Simulation summary

Crystal	Symmetry	Functional	Result
PdTeS	P3m1	r²SCAN+rVV10	S 3p orbital occupancy per atom 4.6; centroid of the occupied S 3p PDOS (EF = 0) -3.64 eV
SrAsP2	C2/m	DFT-r2SCAN	interband ε2 at 3 eV 10; interband ε2 at 5 eV 10
Sc3CoRu2Sn3	P-62m	DFT-r2SCAN	K0 128 GPa
VSnSb	Fddd	DFT-r2SCAN	ΔEf -0.1 eV per atom
LaNi8P2	C2/m	DFT-r2SCAN	La 5d orbital occupancy per atom 2.5; centroid of the occupied La 5d PDOS (EF = 0) -3.16 eV; La 4f orbital occupancy per atom 0.2; centroid of the occupied La 4f PDOS (EF = 0) -1.99 eV; Ni 3d orbital occupancy per atom 8.8; centroid of the occupied Ni 3d PDOS (EF = 0) -2.04 eV
MgZn2-type TbTc2	-	DFT-r2SCAN	ΔEf -0.2 eV per atom
MgNi3Al9	C2/m	DFT-r2SCAN	CIELAB lightness L* 85; a* (CIELAB colour) 0.00; CIE b* 0.00; colour coordinate C* (CIELAB) 0.00
Rb2Tl2PbCl6	C2/m	r²SCAN+rVV10	average Bader volume per Rb atom 27.9 Å3; average Bader volume per Tl atom 33.0 Å3; average Bader volume per Pb atom 24.3 Å3; average Bader volume per Cl atom 35.0 Å3
Mg14InGa	P4/mmm	DFT-r2SCAN	elastic shear modulus 22.2 GPa; Young's modulus E 56.6 GPa; Poisson's ratio ν 0.28; mass density 2.48 g/cm^3; K 42.2 GPa; elastic anisotropy index Aᵁ 0.37
ZrTiRh2	P4/mmm	DFT-r2SCAN	intensity reflection coefficient at 450 nm 45 %; intensity reflection coefficient at 550 nm 53 %; intensity reflection coefficient at 633 nm 57 %; intensity reflection coefficient at 650 nm 57 %
CoRh2Al3	P4/mmm	DFT-r2SCAN	magnetic polarization J 0.073 T; P(EF) 42 %
NaPb2LaBr8	P2/m	r²SCAN+SOC	r2SCAN Eg w/ SOC 2.90 eV